Calculated properties

formula	symmetry	system	theory	remark	result
tetragonal cadmium vanadium fluoride (CdVF$_4$)	I4$_1$md, #109	-	r2SCAN	the magnetic order is undecided	magnetization M 0.5 Bohr magnetons per atom
tetragonal rubidium lithium manganese oxide (RbLiMnO$_2$)	P$\bar{4}$m2, #115	start: HSE06	G0W0@HSE06	-	G0W0 quasiparticle band gap with an HSE06 starting point 2.23 eV; G0W0/HSE06 lowest spin-allowed direct bandgap 2.42 eV; CBM exchange splitting (G0W0, HSE06 starting point) 0.00 eV; VBM spin splitting (G0W0, HSE06 starting point) 0.00 eV